Calculated properties

| crystal | system | method | remark | result |
|---|---|---|---|---|
| interface between Hf(0001) and CaF$_2$(110) (fluorite type) | - | r2SCAN+rVV10 with HSE06 band edges | - | φ$_{Bn}$ 2.84 eV |
| AlGaAs$_2$(001)–Pd interface | - | r2SCAN with HSE06 band edges | this method failed a lab check: a barrier's change between two contacts on one III–V crystal; this method failed a lab check: a barrier's change between two nitrides or other such compounds on Si or Ge | φ$_{Bn}$ 1.01 eV; φ$_{Bp}$ 0.73 eV |
| interface between Sb(0001) and Ga$_2$O$_3$(01−12) (corundum structure) | - | r2SCAN+rVV10 with HSE06 band edges | - | φ$_{Bn}$ 1.79 eV |
| AlGaAs$_2$(110)–CaSi interface | - | r2SCAN with HSE06 band edges | this method failed a lab check: a barrier's change between two contacts on one III–V crystal; this method failed a lab check: a barrier's change between two nitrides or other such compounds on Si or Ge | φ$_{Bn}$ 0.38 eV; φ$_{Bp}$ 1.36 eV |
| MoP(10-11)/B(10-11) | - | r2SCAN+rVV10 with HSE06 band edges | this method failed a lab check: a barrier's change between two metals on one substrate | φ$_{Bn}$ 1.34 eV; φ$_{Bp}$ 0.71 eV |
| CoGe(001)/AlGaAs$_2$(001) [zincblende (100)] | - | r2SCAN+rVV10 with HSE06 band edges | this method failed a lab check: a barrier's change between two metals on one substrate | φ$_{Bn}$ 0.93 eV; φ$_{Bp}$ 0.82 eV |
| AlGaN$_2$(0001)–TiNi$_3$ interface | - | r2SCAN with HSE06 band edges | this method failed its lab check | φ$_{Bn}$ 2.36 eV; φ$_{Bp}$ 1.82 eV |
| 6H-SiC(000-1)–TiH$_2$ interface | - | r2SCAN with HSE06 band edges | this method failed its lab check | φ$_{Bn}$ -0.09 eV; φ$_{Bp}$ 3.00 eV |
| Cr$_2$AlC(0001)/TiO$_2$(101) (I4$_1$/amd) | - | r2SCAN+rVV10 with HSE06 band edges | this method failed a lab check: a barrier's change between two metals on one substrate | φ$_{Bn}$ 0.22 eV; φ$_{Bp}$ 3.37 eV |
| P63/mmc Zr3Al3C5(0001) on Pbcn CaNb2O6(100) | - | r2SCAN+rVV10 with HSE06 band edges | this method failed a lab check: a barrier's change between two metals on one substrate | φ$_{Bn}$ 0.92 eV; φ$_{Bp}$ 4.37 eV |
| CdTe(001)–AuSn interface | - | r2SCAN with HSE06 band edges | this method failed its lab check | φ$_{Bn}$ 0.52 eV; φ$_{Bp}$ 0.73 eV |
| amorphous Ga1O1.09N0.27 on GaN | - | r2SCAN with hybrid band edges | a learned potential made the glass; this method failed a lab check: barrier for electrons | conduction-band offset ΔE$_c$ (barrier for electrons) 0.178 eV |
| TiSi$_2$(001) (Fddd)/AlF$_3$(0001) | - | r2SCAN+rVV10 with HSE06 band edges | this method failed a lab check: a barrier's change between two metals on one substrate | φ$_{Bn}$ 2.73 eV; φ$_{Bp}$ 8.02 eV |
| NiSi$_2$(111)–1L-PtS$_2$ interface | - | r2SCAN+rVV10 with HSE06 band edges | this method failed a lab check: a barrier's change between two contacts, against spectra | φ$_{Bn}$ 0.956 eV; φ$_{Bp}$ 1.695 eV |
| NiGe(010)/Ge(001) interface with As substituted for Ge | 1.55×10¹⁴ atoms/cm² | DFT-r2SCAN | the Fermi level reaches a band edge; an idealized interface; this method failed its lab check | electron Schottky barrier height 0.31 eV; barrier height for hole injection from the contact 0.05 eV |
| Ti$_2$AlC(0001)/RbAlF$_4$(100) | - | r2SCAN+rVV10 with HSE06 band edges | this method failed a lab check: a barrier's change between two metals on one substrate | φ$_{Bn}$ 2.36 eV; φ$_{Bp}$ 7.30 eV |
| P-6m2 LiPd(10-10) on I-42m Cu2ZnSiTe4(001) | - | r2SCAN+rVV10 with HSE06 band edges | this method failed a lab check: a barrier's change between two metals on one substrate | φ$_{Bn}$ 0.53 eV; φ$_{Bp}$ 0.35 eV |
| interface between Bi(0001) and BaF$_2$(111) (fluorite type) | - | r2SCAN+rVV10 with HSE06 band edges | - | φ$_{Bn}$ 3.65 eV |
| HfC on 3C-SiC(001) | - | r2SCAN with HSE06 band edges | this method failed its lab check | φ$_{Bn}$ 0.03 eV; φ$_{Bp}$ 2.19 eV |
| Si(111)–LaNi$_3$ interface | - | r2SCAN with HSE06 band edges | this method failed its lab check | φ$_{Bn}$ 0.38 eV; φ$_{Bp}$ 0.73 eV |
| Si(001)–HfSi interface, with Te segregated at the interface | - | r2SCAN with HSE06 band edges | this method failed its lab check | φ$_{Bn}$ 0.42 eV; φ$_{Bp}$ 0.70 eV |
| ZnO(0001)–YGe interface | - | r2SCAN with HSE06 band edges | this method failed its lab check | φ$_{Bn}$ -0.31 eV; φ$_{Bp}$ 2.81 eV |
| interface between Au(111) and MgWO$_4$(010) (wolframite type) | - | r2SCAN+rVV10 with HSE06 band edges | - | φ$_{Bn}$ 1.91 eV |
| interface between Pd(001) and MgO(110) (rock salt type) | - | r2SCAN+rVV10 with HSE06 band edges | - | φ$_{Bn}$ 3.62 eV |
| AlGaN$_2$(000-1)–ZrRu$_2$ interface | - | r2SCAN with HSE06 band edges | this method failed its lab check | φ$_{Bn}$ 1.29 eV; φ$_{Bp}$ 2.89 eV |
| PtCoO$_2$(0001)/K$_2$SO$_4$(100) | - | r2SCAN+rVV10 with HSE06 band edges | this method failed a lab check: a barrier's change between two metals on one substrate | φ$_{Bn}$ 2.22 eV; φ$_{Bp}$ 5.36 eV |
| SiGe(110)–Ti$_3$Au interface | - | r2SCAN with HSE06 band edges | this method failed its lab check | φ$_{Bn}$ 0.57 eV; φ$_{Bp}$ 0.47 eV |
| Ta$_2$C(0001)/MgB$_7$(001) | - | r2SCAN+rVV10 with HSE06 band edges | this method failed a lab check: a barrier's change between two metals on one substrate | φ$_{Bn}$ 0.68 eV; φ$_{Bp}$ 1.48 eV |
| AlN(10-10)–ZrB$_2$ interface | - | r2SCAN with HSE06 band edges | this method failed its lab check | φ$_{Bn}$ 2.18 eV; φ$_{Bp}$ 3.43 eV |
| RhSi on Si(111), with segregated Be | - | r2SCAN with HSE06 band edges | this method failed its lab check | φ$_{Bn}$ 0.71 eV; φ$_{Bp}$ 0.41 eV |
| AlN(0001)–AuAl$_2$ interface | - | r2SCAN with HSE06 band edges | this method failed its lab check | φ$_{Bn}$ 2.49 eV; φ$_{Bp}$ 3.12 eV |
| SrMg(110)/Y$_2$O$_3$(110) | - | r2SCAN+rVV10 with HSE06 band edges | this method failed a lab check: a barrier's change between two metals on one substrate | φ$_{Bn}$ 0.95 eV; φ$_{Bp}$ 4.73 eV |